Calculated properties

We ran DFT (LDA) on the (010) surface of BaCu2Sb2Se6 in P-1 (13.6 Å film) and found that its E_vac − E_VBM is 5.3 eV.
When a neutral Hf vacancy (site 1 of 3) in Hf3Nb3TiC7 in Cm (42-atom cell) is calculated with DFT (r2SCAN), the mean radial shift ⟨Δr⟩ of the defect's first neighbours (negative if inward) is 0.103 angstrom and the largest displacement of a host atom is 0.108 angstrom.